Simulation summary

Compound	Space group	Case	Theory	Result
BaZn$_2$O$_3$	Immm	-	Boltzmann equation in the hybrid HSE06	share of the lattice thermal conductivity that is tunnelling between modes at 300 K by the Boltzmann equation in HSE06 11.00 %; ratio of the best direction's lattice thermal conductivity to the worst's at 300 K by the Boltzmann equation in HSE06 1.10; lattice thermal conductivity in HSE06 at 300 K in the worst direction 3.70 W/(m K); mean width of the phonons, as a share of their frequency, at 300 K by the Boltzmann equation in HSE06 5.10 %; mean lattice thermal conductivity at 300 K by the Boltzmann equation in HSE06 3.85 W/(m K)
Ag$_2$CdSiTe$_4$	I-42m	temperature: 300	HSE06	lattice thermal conductivity in its best direction at 300 K by the Boltzmann equation in HSE06 1.33 W/(m K); mean lattice thermal conductivity with one isotope of each element at 300 K by the Boltzmann equation in HSE06 1.28 W/(m K); share of the heat-carrying phonons' scattering that is by four-phonon collisions at 300 K by the Boltzmann equation in HSE06 22.4 %; free path beyond which half of the heat is carried at 300 K by the Boltzmann equation in HSE06 62.5 nm; lattice thermal conductivity along a at 300 K by the Boltzmann equation in HSE06 1.33 W/(m K); lattice thermal conductivity along b at 300 K by the Boltzmann equation in HSE06 1.33 W/(m K)
LaYO$_3$(101) surface	Ibca	-	r²SCAN	surface energy 1.07 J/m²
PdCd2In	F-43m	-	r²SCAN	density 9.66 g/cm³; energy above competing phases 158 meV/atom; cohesive energy 2.34 eV/atom; states at Fermi level 0.22 per eV per atom